r2SCAN with spin-orbit coupling predicts that Na3YBi2 (Pmn2_1, No. 31) has a fraction of the CBM spin texture along a single axis (r2SCAN) of 100 %, a CBM spin splitting (r2SCAN) of 7 meV, a r2SCAN share of the spin texture along one axis near the VBM of 71 %, a r²SCAN spin-splitting energy ΔE at the VBM of 1 meV and a r²SCAN conduction-band-edge Rashba constant of 0.45 eV Å.
r2SCAN with spin-orbit coupling gives CuZnTeI (R3m, No. 160) a fraction of the CBM spin texture along a single axis (r2SCAN) of 50 %, a CBM spin splitting (r2SCAN) of 1 meV, a r²SCAN spin-splitting energy ΔE at the VBM of 0.000 meV, a split-off energy Δ_0 at the VBM in r²SCAN of 0.469 eV and a r2SCAN k-linear spin-splitting coefficient at the CBM of 0.16 eV Å.
r2SCAN with spin-orbit coupling predicts that IrAsSe (Pmn2_1, No. 31) has a fraction of the CBM spin texture along a single axis (r2SCAN) of 100 %, a CBM spin splitting (r2SCAN) of 152 meV and a r²SCAN spin-splitting energy ΔE at the VBM of 7 meV.
r2SCAN with spin-orbit coupling predicts that MgHg2Se3 (P3m1, No. 156) has a fraction of the CBM spin texture along a single axis (r2SCAN) of 50 %, a CBM spin splitting (r2SCAN) of 4 meV, a r²SCAN spin-splitting energy ΔE at the VBM of 3 meV, a r²SCAN conduction-band-edge Rashba constant of 1.05 eV Å and a r2SCAN Rashba coefficient α_R at the valence band maximum of 0.12 eV Å.
r2SCAN with spin-orbit coupling predicts that TlSbSe2 (Cm, No. 8) has a fraction of the CBM spin texture along a single axis (r2SCAN) of 57 %, a CBM spin splitting (r2SCAN) of 147 meV, a r²SCAN spin-splitting energy ΔE at the VBM of 52 meV, a r²SCAN conduction-band-edge Rashba constant of 0.79 eV Å and a valley splitting at the valence band maximum (r2SCAN) of 0.000 meV.
r2SCAN with spin-orbit coupling gives SrGaGeH (P3m1, No. 156) a fraction of the CBM spin texture along a single axis (r2SCAN) of 50 % and a valley splitting at the valence band maximum (r2SCAN) of 0.000 meV.
r2SCAN with spin-orbit coupling predicts that CH3NH3SnCl3 (Pm, No. 6) has a fraction of the CBM spin texture along a single axis (r2SCAN) of 88 %, a CBM spin splitting (r2SCAN) of 240 meV, a r2SCAN share of the spin texture along one axis near the VBM of 61 %, a r²SCAN spin-splitting energy ΔE at the VBM of 23 meV and a r²SCAN conduction-band-edge Rashba constant of 1.63 eV Å.
r2SCAN with spin-orbit coupling gives Ag3TeI (Pc, No. 7) a fraction of the CBM spin texture along a single axis (r2SCAN) of 65 %, a CBM spin splitting (r2SCAN) of 25 meV, a r²SCAN spin-splitting energy ΔE at the VBM of 51 meV, a r²SCAN conduction-band-edge Rashba constant of 0.40 eV Å and a valley splitting at the valence band maximum (r2SCAN) of 0.000 meV.
r2SCAN with spin-orbit coupling gives rhombohedral CsGeBr3 (R3m) a fraction of the CBM spin texture along a single axis (r2SCAN) of 50 %, a CBM spin splitting (r2SCAN) of 1 meV, a conduction-band split-off energy (r2SCAN) of 0.149 eV, a r2SCAN share of the spin texture along one axis near the VBM of 50 % and a r²SCAN spin-splitting energy ΔE at the VBM of 7 meV.